Simulation summary

| Crystal | Symmetry | System | Method | Remark | Result |
|---|---|---|---|---|---|
| ferroelectric LiTaO3 | R3c | Sr_Li | r²SCAN | - | Bader charge of the Sr atom in charge state +1 1.57 e |
| hydroxylated α-cristobalite SiO2(101) (single silanols, 4.9 OH/nm²) | - | band of the torsion of OH bonded to Si (one mode per cell) at the reacting site after the step O-H* + Hf(OiPr)4 → O-Hf(OiPr)3* + iPrOH, 1.6 nm² cell | rev-vdW-DF2 | such values missed their lab check in r2SCAN+rVV10; the product may have lower forms | harmonic vibrational wavenumber ν̃ 800 cm⁻¹ |
| bixbyite Sc2O3 | - | (N_O + H_i) complex, in its lowest form at each charge | DD-r2SCAN | not checked against measurements | P_min (q = 0), lowest principal value of the elastic dipole tensor Pij (P > 0 for expansion) 1.7 eV; intermediate eigenvalue of the elastic dipole tensor in charge state 0 (positive for lattice expansion) 3.4 eV; elastic dipole tensor, max. principal value (q = 0, > 0 for expansion) 6.7 eV |
| GaN with dual cation substitution by Mg (8.33%) and Zr (8.33%) in the layered-hexagonal (h-BN-type) phase, layers held planar | - | clamped to the wurtzite phase's (0001) plane at -2% biaxial strain, one quasi-random Ga40Mg4Zr4N48 cell | LDA | not checked against measurements | total energy difference with respect to the wurtzite-phase film 543.5 meV per formula unit |
| bare Cu(111) substrate | - | ordered monolayer of the alcohol C10H5F17O (R-OH → RO* + ½ H2, R = 1H,1H,2H,2H-perfluorodecyl), 3.04 molecules per nm², 1 per cell | rev-vdW-DF2 | - | number of gauche dihedrals in the tail chains 0 per cell; average number of bonds between adsorbate and surface, Nb 3 per molecule; mean molecule–substrate oxygen–copper bond distance 2.04 Å |
| reaction of TaF5 with CH3CH2OH to form Ta(CH3CH2O)F4 and HF in the gas phase | - | - | ωB97X-D3(BJ) | - | bond length r(Ta–F) (reactant 1, reacting bond) 1.85 Å; Mayer bond order of the reacting Ta-F bond in the first reactant 1.07; Ta Hirshfeld charge (first reactant) 1.04 e; second reactant's reacting H–O bond length 0.96 Å; second-reactant Mayer bond order for the H–O bond that undergoes reaction 0.98 |
| gas-phase oxidative addition Rh(EtCp) + GeH4 → RhH(EtCp)(GeH3) | - | - | collision theory for hard spheres 5 Å across | not checked against measurements; no saddle was found, and the real rate may be far lower; needs a change of spin, so may be far slower; may be far slower at low pressure | log10 k (upper bound, k in cm³ molecule⁻¹ s⁻¹, singlet path, high-pressure limit, 100 °C) -9.5; log10 k (upper bound, k in cm³ molecule⁻¹ s⁻¹, singlet path, high-pressure limit, 200 °C) -9.5; log10 k (upper bound, k in cm³ molecule⁻¹ s⁻¹, singlet path, high-pressure limit, 300 °C) -9.4; log10 k (upper bound, k in cm³ molecule⁻¹ s⁻¹, singlet path, high-pressure limit, 400 °C) -9.4 |
| CH3O adsorbed on Mo(110) precovered with 2.3 (EtCp) per nm² | - | 1.75 nm² cell | optB88-vdW//rev-vdW-DF2 | the same calculation in rev-vdW-DF2 missed its lab check on clean surfaces; the clean surface's cell may differ in width | shift in adsorption energy vs. the clean surface (positive if weaker) 0.42 eV |
| excess Rh atom in non-crystalline Ta2O5 | - | charge -1, Fermi level at mid-gap, mean over cells' lowest sites | PBEsol on r2SCAN geometries | not checked against measurements; a learned potential made the glass | dissolution energy relative to bulk Rh 3.08 eV; dissolution energy with respect to a free Rh atom -3.59 eV |
| wurtzite GaN | P63mc | Be on Ga's site next to Mn on Ga's site, charge +1, Cs symmetry, local vibrational mode: the highest of 3 found about its light atoms, in a phonon gap | r²SCAN | its lab check passed, but had no case like this | Δω_harm (¹⁴N → ¹⁵N at an N site 1.74 Å from the defect Be) -4.7 cm⁻¹ |
| dissociation of adsorbed N2H4 into 2 adsorbed NH2 on Ir(211) with 1.8 preadsorbed CH2CHCH2 per nm² | - | 1.09 nm² cell | harmonic transition-state theory on RPBE//rev-vdW-DF2 | - | log10(kf/s⁻¹) at 200 °C 11.9; log10(kf/s⁻¹) at 300 °C 12.2; log10(kf/s⁻¹) at 400 °C 12.4; 300 °C reverse rate constant per site at unit coverages, log10(k/s⁻¹) -11.3 |
| diamond cubic Si | - | (B_Si + Ni_i) complex, charge 0, spin 1/2, about Cs symmetry, nucleus: Ni with 1 B at 2.10 Å and 7 Si at 2.44 to 2.77 Å, part of the defect and with the most spin | r2SCAN on HSE06 geometries | transition-metal guests' couplings missed their lab check; another electronic state than HSE06's; the orbital term is left out, and may be large | dipolar hyperfine parameter T for ⁶¹Ni (A∥ = A_iso + 2T) -13.9 MHz |
| CH3CHCHC adsorbed on Rh(100) | - | - | optB88-vdW//rev-vdW-DF2 | the same calculation in rev-vdW-DF2 missed its lab check | formation energy relative to CH4(g) and H2(g) 2.78 eV |
| the aqueous equilibrium [Sb(OH)3] + Br⁻ + H⁺ ⇌ [SbBr(OH)2(H2O)] | - | - | ωB97M-V/SMD//B3LYP-D4 with no outer waters and a literature proton hydration energy | not checked against measurements, and ωB97M-V/SMD's mean absolute error on binding constants is 9.3 log units | log10(Keq) at T = 25 °C 2.3; standard molar Gibbs energy of reaction at 25 °C -13.2 kJ/mol |
| tetragonal SrTiO3 | I4/mcm | Co on Ti's site, charge -1, spin 2, about C1 symmetry, nucleus: Ti with 6 O at 1.87 to 2.04 Å, 3.88 Å from the atom with the most spin | PBEsol on HSE06 geometries | hardly checked against measurements for such a metal; the ground state is unsure; some of the distortion may be the host's own | isotropic part of the ⁴⁷Ti hyperfine tensor -1.79 MHz; ⁴⁷Ti anisotropic hyperfine coupling b (A∥ = a + 2b) -0.35 MHz |
| rutile GeO2 | - | Pt_Ge, charge 0, atom: Ge with 6 O at 1.86 to 1.92 Å, 2.9 Å from the defect | PBEsol ΔSCF on r2SCAN geometries | such values missed their lab check | ΔBE(Ge 2p) vs. defect-free bulk -0.16 eV |
| aqueous cleavage of the Si-N bond of Si(OSi(OH)3)(OH)2-NHSiH3 (a cluster model of nitride with silica on it) by OH⁻ with N(CH3)4⁺ | - | 3 further explicit waters, etchant at 1 mol/L, its parts already together, associative path | ωB97M-V/SMD//B3LYP-D4 | this method missed its lab check | E_elec(PC) rel. to isolated reactants -142.3 kJ/mol |
| monoclinic HfO2 | P21/c | (Sn_Hf + Sn_Hf) complex, charge -1, spin 1/2, about C1 symmetry, nucleus: Sn with 6 O at 2.03 to 2.21 Å, part of the defect, 4.0 Å from the atom with the most spin | r2SCAN on HSE06 geometries | this charge is never the stable one | spin density integrated over the atom's Voronoi cell 0.015 electrons |
| the reaction TiCpCl3* + SiCl3* → TiCpCl2* + SiCl4* on Si/Ti-terminated Ti5Si3(0001) | - | - | rev-vdW-DF2 | this method missed its lab check; the program warned about an electronic state; close to its periodic image, so may depend on the cell's size; only an estimate, as no saddle converged | activation barrier from reactants adsorbed at infinite separation 1.85 eV |
| H interstitial in amorphous In-W-Zn-O (In:W:Zn = 3:1:2) | - | 155-atom sample no. 3 | HSE06 + transition-state theory with r2SCAN prefactors | a learned potential made the glass; the activation energy is too high, to judge by measurements on In-Ga-Zn oxides | log₁₀(D / cm² s⁻¹) at 100 °C for EF = E_CBM, including trapping at q = -1 -18.3; log₁₀(D / cm² s⁻¹) at 200 °C for EF = E_CBM, including trapping at q = -1 -14.6; log₁₀(D / cm² s⁻¹) at 300 °C for EF = E_CBM, including trapping at q = -1 -12.3; log₁₀(D / cm² s⁻¹) at 400 °C for EF = E_CBM, including trapping at q = -1 -10.7 |
| 4H-SiC | - | Mo_i, 4H polytype, charge +2, spin 1, about Cs symmetry | DD-PBE0 on HSE06 geometries | the ground state is unsure | total spin population on the C atoms 0.70 electrons; total spin population on the Mo atoms 1.04 electrons; total spin population on the Si atoms 0.27 electrons |
| In-Ga-O in the amorphous phase (In:Ga at. ratio 1:5) | - | Ga atom (bonded to 5 O; to 4 O without the defect; 3.79 Å from the defect) at an O vacancy with two H 3.9 and 4.1 Å away (charge 0; as two H on metals; the missing O was bonded to 3 Ga; the metals nearest to the vacant site are Ga at 2.1 Å, Ga at 2.1 Å, Ga at 2.8 Å, Ga at 2.9 Å and Ga at 2.9 Å) | r²SCAN | not checked against measurements; a learned potential made the glass; includes a lasting rearrangement of the glass; with the core hole its sign may differ | initial-state gallium 1s core-electron binding energy minus its mean value in the film without defects -0.11 eV; ΔEB(Ga 1s, initial state) with respect to the same site in the defect-free cell -0.09 eV |
| ZrSi2 | Cmcm | W diffusion by exchange with a vacancy, on Zr's site, paired with a vacancy of Zr, axes c < a < b | optB86b-vdW on r2SCAN geometries | the same calculation in r2SCAN missed its lab check; an upper bound | diffusion activation energy at constant vacancy concentration 4.33 eV |
| intermediate in the aqueous cleavage of the Ge-H bond of GeH(GeH3)2-H (a cluster model of germanium) by NH2O⁻ | - | 3 further explicit waters, etchant at 1 mol/L, associative path; at this point: adduct | ωB97M-V/SMD//B3LYP-D4 | - | Ge–H(leaving group) Wiberg bond index 0.93; IAO partial charge of the central Ge 0.31 e; IAO partial charge of the leaving hydrogen atom -0.10 e; bond order (Wiberg) of the new Ge–O linkage 0.24 |
| zinc-blende Zn0.67Mg0.33O doped with 4.17% Li on the cation sublattice and compensated by 2.08% vacancies on the O sublattice | - | stress-free, one quasi-random Zn30Mg16Li2O47 cell | HSE06 on r2SCAN+rVV10 geometries | this method missed its lab check | calculated band gap Eg (counting any defect levels) 3.01 eV |
| HfZrO4 | P-1 | Li_Zr, an ordered alloy, in the growth that favours it most, with chemical potentials relative to the elements of -2.77 eV for Li and -9.04 eV for Zr | r2SCAN with HSE06 band edges | not checked against measurements | formation energy E_f of the defect with charge -1 for a Fermi level at the top of the valence band 6.01 eV |
| a-InGaZnO (In:Ga:Zn = 4:1:1) | - | O atom (neighbours Zn at 2.02 Å (which has 4 O), In at 2.08 Å (5 O), In at 2.09 Å (6 O); 2.38 Å from the defect) at interstitial H (charge -1; as H on metal; nearest metals In at 1.8 Å, Zn at 2.0 Å, In at 2.6 Å, Ga at 3.0 Å and Ga at 3.2 Å) | r²SCAN | such values missed their lab check; a learned potential made the glass; usually not the lowest form at this charge | NQCC C_Q for ¹⁷O 5.12 MHz; asymmetry parameter η of the electric field gradient tensor 0.20 |
| ScF3(100) surface at a six-coordinate site | - | reaction Sc* + 3 F* + 2 HNMe2(g) → Sc vacancy + ScF(NMe2)2(g) + 2 HF(g) at a top Sc atom (originally bonded to 6 F), 1.62 nm² cell | r2SCAN+rVV10 | this method missed its lab check on which materials etch; includes a rearrangement of the surface; the vacancy's form may be peculiar to r2SCAN+rVV10 | net reaction energy per atom removed 7.18 eV |
| the reaction Hf(N(CH3)2)2(NH2)(Cp)* → Hf(N(CH3)2)(NH2)(Cp)* + N(CH3)2* on Hf/N-terminated HfN(100) | - | - | harmonic transition-state theory on r2SCAN+rVV10//rev-vdW-DF2 | the same calculation in rev-vdW-DF2 missed its lab check on barriers | log10(kf/s⁻¹) at 200 °C 7.5; log10(kf/s⁻¹) at 300 °C 8.5; log10(kf/s⁻¹) at 400 °C 9.3; 300 °C reverse rate constant per site at unit coverages, log10(k/s⁻¹) 3.7 |
| a-InGaZnO (In:Ga:Zn = 1:4:1) | - | O atom (bonded to 3 Ga; 2.66 Å from the defect) at an O vacancy (charge 0; the missing O was bonded to 3 Ga; nearest metals Ga at 1.4 Å, Ga at 1.7 Å, Ga at 2.0 Å, Ga at 3.3 Å and Ga at 3.7 Å) | LAK on r2SCAN geometries | such values missed their lab check; a learned potential made the glass; includes a lasting rearrangement of the glass | NQCC C_Q for ¹⁷O 5.94 MHz |
| BN | F-43m | O on N's site next to S on N's site, in its lowest form at each charge | HSE06 | the pair may not be bound; not checked against measurements | transition level ε(0/+2) measured from the VBM 4.39 eV; pressure coefficient of ε(+2/0) − EV 9 meV/GPa; pressure dependence of the (+2/0) level depth below EC, d(EC − ET)/dP -5 meV/GPa |
| diffusion of Ag along the Ir(111)–α-quartz SiO2(0001) coincidence boundary, SiO2 being O-terminated | - | matched at 13:4 surface cells, rotated by 13.9°, SiO2 strained by -0.4% and -0.4% | PBEsol | the same calculation in r2SCAN missed its lab check; an idealized interface | migration barrier of the Ag_Ir–V_Ir complex in the [-101] direction 3.13 eV; migration barrier of the Ag_Ir–V_Ir complex in the [1-21] direction 3.13 eV; activation energy for migration of the Ag interstitial or interstitialcy along [-101] 1.20 eV; activation energy for migration of the Ag interstitial or interstitialcy along [1-21] 1.20 eV |